DFT results

Crystal; System; Functional; Remark; Core-level Hf 4f7/2 binding-energy shift (relative to the substrate's own line) [eV]
surface-fluorinated (-111)-oriented monoclinic HfO2 (fluorine areal density 18.3 nm⁻²); "surface Hf atom (bonded to 3 O and 4 F, and to N of the adsorbate; 1.8 Å below the adsorbate-free surface's top heavy atom) beside intact adsorbed NMe3, coverage = 0.76/nm2"; PBEsol ΔSCF on r2SCAN+rVV10 geometries; "its lab check passed, but had no case like this; the surface is metastable, as it has a lower form; a bond of the surface opens; less sure for a transition metal in a compound"; 1.03